Relaxed structures from a DFT study of HfCp(NMe2)3 adsorbed on 4H-SiC(0001), with one H on each top Si atom

They can include metastable forms and reference structures, such as a clean host or a free molecule. Learned potentials proposed many of the starting structures, and made any amorphous part.

A slab (C59H47HfN3Si48), relaxed in r2SCAN+rVV10 with the first 36 atoms held:
158
Lattice="10.6518 0 0 -5.3259 9.2248 0 0 0 35" pbc="T T F"
H 0 0 5
H 5.326 0 5
H 2.663 1.537 5
H 7.989 1.537 5
H 0 3.075 5
H 5.326 3.075 5
H -2.663 4.612 5
H 2.663 4.612 5
H 0 6.15 5
H 5.326 6.15 5
H -2.663 7.687 5
H 2.663 7.687 5
C 0 0 6.098
C 5.326 0 6.098
C 2.663 1.537 6.098
C 7.989 1.537 6.098
C 0 3.075 6.098
C 5.326 3.075 6.098
C -2.663 4.612 6.098
C 2.663 4.612 6.098
C 0 6.15 6.098
C 5.326 6.15 6.098
C -2.663 7.687 6.098
C 2.663 7.687 6.098
Si 3.551 0 6.729
Si 8.877 0 6.729
Si 0.888 1.537 6.729
Si 6.213 1.537 6.729
Si -1.775 3.075 6.729
Si 3.551 3.075 6.729
Si 0.888 4.612 6.729
Si 6.213 4.612 6.729
Si -1.775 6.15 6.729
Si 3.551 6.15 6.729
Si -4.438 7.687 6.729
Si 0.888 7.687 6.729
C 3.55 -0.001 8.617
C 8.877 0 8.617
C 0.887 1.537 8.617
C 6.214 1.537 8.617
C -1.775 3.075 8.617
C 3.551 3.075 8.617
C 0.888 4.612 8.617
C 6.214 4.612 8.617
C -1.775 6.15 8.617
C 3.551 6.149 8.617
C -4.438 7.687 8.617
C 0.888 7.687 8.617
Si 0 0 9.247
Si 5.326 -0.001 9.245
Si 2.663 1.537 9.246
Si 7.989 1.538 9.246
Si 0 3.074 9.246
Si 5.326 3.075 9.246
Si -2.663 4.612 9.246
Si 2.663 4.612 9.246
Si 0 6.149 9.246
Si 5.326 6.15 9.246
Si -2.663 7.687 9.246
Si 2.663 7.686 9.246
C 0 0 11.131
C 5.325 -0.001 11.128
C 2.663 1.536 11.129
C 7.989 1.538 11.129
C -0.001 3.074 11.129
C 5.326 3.075 11.129
C -2.663 4.612 11.13
C 2.663 4.612 11.13
C 0 6.149 11.13
C 5.326 6.15 11.13
C -2.663 7.687 11.13
C 2.663 7.686 11.129
Si 1.775 -0.001 11.766
Si 7.101 -0.001 11.76
Si -0.888 1.537 11.767
Si 4.438 1.537 11.762
Si 1.774 3.073 11.763
Si 7.101 3.075 11.765
Si -0.888 4.612 11.763
Si 4.438 4.612 11.764
Si -3.551 6.15 11.765
Si 1.776 6.15 11.765
Si -0.888 7.687 11.764
Si 4.438 7.687 11.766
C 7.101 -0.001 13.646
C 1.775 -0.001 13.659
C 4.437 1.537 13.655
C 9.762 1.537 13.661
C 1.774 3.072 13.653
C 7.101 3.075 13.658
C -0.888 4.612 13.654
C 4.438 4.611 13.656
C 1.777 6.149 13.66
C -3.552 6.15 13.658
C -0.888 7.687 13.657
C 4.438 7.687 13.659
Si 5.329 0.001 14.265
Si 10.651 -0.001 14.279
Si 2.662 1.537 14.273
Si 7.984 1.534 14.274
Si 0 3.075 14.273
Si 5.325 3.074 14.272
Si -2.662 4.613 14.272
Si 2.662 4.607 14.271
Si 0 6.148 14.269
Si 5.324 6.149 14.276
Si -2.663 7.687 14.276
Si 2.662 7.692 14.276
H 5.346 0.008 15.753
H 2.665 1.539 15.765
H 7.961 1.517 15.762
H 0.005 3.084 15.764
H 5.32 3.071 15.764
H -2.655 4.619 15.763
H 2.664 4.587 15.759
H -0.003 6.142 15.76
H 5.324 6.146 15.768
H -2.66 7.687 15.767
H 2.656 7.718 15.765
H 5.324 9.222 15.77
H 2.959 6.076 17.423
H 9.323 1.863 17.538
H 7.252 3.129 17.481
H -0.437 7.705 17.494
H 4.641 1.127 17.768
H 1.268 6.305 17.878
C 2.279 6.219 18.275
C -0.524 8.236 18.43
C 7.074 2.823 18.523
C 4.66 0.408 18.574
C 9.091 1.571 18.573
H 4.727 7.226 18.621
H 9.552 0.595 18.745
H 5.998 2.821 18.695
N 7.657 1.531 18.806
H 2.333 5.296 18.876
N 2.653 7.382 19.048
H -1.064 2.299 19.234
H 7.513 3.608 19.16
C 4.036 7.231 19.478
Hf 1.588 9.043 19.641
C -0.519 7.658 19.724
H -0.412 6.607 19.95
C 4.581 0.7 19.955
H 4.18 6.279 20.012
H 4.33 8.038 20.152
H 4.487 1.681 20.396
C -0.659 8.702 20.667
H 8.227 2.076 21.416
N 7.725 0.048 21.498
H -0.681 8.592 21.741
H 2.015 7.252 21.936
C 8.189 1.258 22.136
C 2.349 8.168 22.433
H 9.197 1.125 22.558
H 3.341 7.963 22.864
H 7.534 1.564 22.967
H 1.666 8.365 23.275

A slab (C59H47HfN3Si48), relaxed in r2SCAN+rVV10 with the first 36 atoms held:
158
Lattice="10.6518 0 0 -5.3259 9.2248 0 0 0 35" pbc="T T F"
H 0 0 5
H 5.326 0 5
H 2.663 1.537 5
H 7.989 1.537 5
H 0 3.075 5
H 5.326 3.075 5
H -2.663 4.612 5
H 2.663 4.612 5
H 0 6.15 5
H 5.326 6.15 5
H -2.663 7.687 5
H 2.663 7.687 5
C 0 0 6.098
C 5.326 0 6.098
C 2.663 1.537 6.098
C 7.989 1.537 6.098
C 0 3.075 6.098
C 5.326 3.075 6.098
C -2.663 4.612 6.098
C 2.663 4.612 6.098
C 0 6.15 6.098
C 5.326 6.15 6.098
C -2.663 7.687 6.098
C 2.663 7.687 6.098
Si 3.551 0 6.729
Si 8.877 0 6.729
Si 0.888 1.537 6.729
Si 6.213 1.537 6.729
Si -1.775 3.075 6.729
Si 3.551 3.075 6.729
Si 0.888 4.612 6.729
Si 6.213 4.612 6.729
Si -1.775 6.15 6.729
Si 3.551 6.15 6.729
Si -4.438 7.687 6.729
Si 0.888 7.687 6.729
C 3.551 0 8.617
C 8.877 0 8.617
C 0.888 1.537 8.617
C 6.214 1.537 8.617
C -1.775 3.075 8.617
C 3.551 3.075 8.617
C 0.888 4.612 8.617
C 6.213 4.612 8.617
C -1.775 6.15 8.617
C 3.551 6.15 8.617
C -4.439 7.687 8.617
C 0.888 7.687 8.617
Si 0 0 9.247
Si 5.326 0 9.246
Si 2.663 1.537 9.246
Si 7.989 1.537 9.246
Si 0 3.074 9.246
Si 5.326 3.075 9.246
Si -2.663 4.612 9.245
Si 2.663 4.612 9.246
Si 0 6.15 9.245
Si 5.326 6.15 9.246
Si -2.663 7.687 9.246
Si 2.663 7.687 9.245
C 0 0 11.131
C 5.326 0 11.129
C 2.663 1.537 11.13
C 7.989 1.537 11.129
C 0 3.074 11.129
C 5.325 3.075 11.13
C -2.663 4.612 11.128
C 2.663 4.612 11.129
C 0 6.15 11.129
C 5.326 6.15 11.13
C -2.663 7.687 11.129
C 2.663 7.687 11.128
Si 1.775 0 11.765
Si 7.101 -0.001 11.763
Si -0.888 1.538 11.767
Si 4.438 1.537 11.765
Si 1.775 3.074 11.764
Si 7.101 3.075 11.761
Si -0.888 4.612 11.762
Si 4.438 4.612 11.766
Si -3.55 6.15 11.763
Si 1.776 6.15 11.762
Si -0.888 7.688 11.763
Si 4.438 7.687 11.765
C 1.775 -0.001 13.658
C -0.888 1.538 13.662
C 4.438 1.537 13.659
C 1.775 3.074 13.654
C 7.101 3.075 13.652
C -0.888 4.612 13.654
C 4.437 4.612 13.659
C -3.55 6.149 13.654
C 1.776 6.15 13.652
C -0.888 7.688 13.654
C 4.438 7.687 13.658
C 1.774 9.223 13.654
Si 0 -0.001 14.276
Si 2.662 1.538 14.276
Si 7.985 1.537 14.271
Si 0.002 3.077 14.277
Si 5.328 3.075 14.272
Si -2.663 4.611 14.267
Si 2.659 4.612 14.275
Si 5.328 6.15 14.273
Si 0.001 6.15 14.265
Si -2.662 7.686 14.275
Si 2.662 7.686 14.272
Si 0 9.224 14.274
H 2.656 1.538 15.767
H 7.965 1.535 15.759
H 0.015 3.091 15.767
H 5.341 3.076 15.762
H 2.639 4.612 15.765
H 7.982 4.607 15.758
H 0.007 6.15 15.752
H 5.339 6.152 15.762
H -2.66 7.682 15.766
H 2.659 7.686 15.764
H 0.002 9.219 15.765
H 5.327 9.22 15.767
H 9.558 1.667 17.445
H 3.722 3.235 17.49
H -1.322 5.407 17.538
H 3.828 5.674 17.503
H 0.855 6.933 17.831
H -1.727 3.247 17.913
C -1.302 2.323 18.303
C 3.39 3.269 18.538
C -0.908 5.742 18.477
C 3.518 5.641 18.558
C 0.235 6.556 18.631
H 0.758 0.668 18.657
H 2.761 2.392 18.707
N 2.676 4.499 18.831
H 3.01 6.577 18.789
H 8.574 1.817 18.903
N -0.105 2.562 19.079
H 4.29 3.164 19.166
H 4.442 5.607 19.156
C 0.435 1.281 19.513
Hf 0.829 4.298 19.682
C -1.413 5.444 19.767
H -2.274 4.83 19.986
C 0.445 6.759 20.014
H -0.325 0.698 20.056
H 1.288 1.416 20.18
H 1.25 7.323 20.462
C -0.578 6.076 20.718
H 3.449 4.244 21.448
N 1.433 3.695 21.535
H -0.689 6.033 21.791
H -0.518 3.048 21.981
C 2.718 3.879 22.17
C 0.448 3.195 22.472
H 3.094 2.935 22.594
H 0.752 2.225 22.894
H 2.668 4.602 23
H 0.295 3.882 23.32
